SnMoSe₄ (P2/m); DFT (LDA); atomic volume: 22.6 A^3/atom
CaCu₂O₂ (I4₁/amd); PBE+D3; atomic volume: 13.0 A^3/atom